First-principles data

Calculations on Ta2Nb3B6 (space group Cmmm) with r2SCAN yield an intensity reflection coefficient at 450 nm of 47 %, an intensity reflection coefficient at 550 nm of 52 %, an intensity reflection coefficient at 633 nm of 54 % and an intensity reflection coefficient at 650 nm of 55 %.
With r2SCAN, we obtain for Hf3Se4 (space group C2/m) an intensity reflection coefficient at 450 nm of 24 %, an intensity reflection coefficient at 550 nm of 24 %, an intensity reflection coefficient at 633 nm of 38 % and an intensity reflection coefficient at 650 nm of 43 %.
Calculations on Sr3PdPt8 (space group R-3m) with r2SCAN yield an intensity reflection coefficient at 450 nm of 54 %, an intensity reflection coefficient at 550 nm of 60 %, an intensity reflection coefficient at 633 nm of 63 % and an intensity reflection coefficient at 650 nm of 64 %.
With r2SCAN, we obtain for Sr₂AgGe (space group P2₁/m) an intensity reflection coefficient at 450 nm of 42 %, an intensity reflection coefficient at 550 nm of 47 %, an intensity reflection coefficient at 633 nm of 52 % and an intensity reflection coefficient at 650 nm of 53 %.